C<sub>9</sub>H<sub>11</sub>Cd<sub>2</sub>NO<sub>13</sub> (space group P-1), (100) facet, outermost layer H (out of H<sub>2</sub>O<sub>2</sub>), subsurface a half-occupied layer of H, HO<sub>2</sub> (out of H<sub>2</sub>O<sub>2</sub>) and 2 O, from the bulk band edges | HSE06 | ionization energy: 7.53 eV
Sr4MgFe3O12 (space group Im-3m), (100) surface, ending in O over Sr4O2 and, on the other side, ending in MgFe3O8 over O | r²SCAN | mean surface energy: 1.16 J/m² | mean tensile surface stress averaged over directions: 2.3 N/m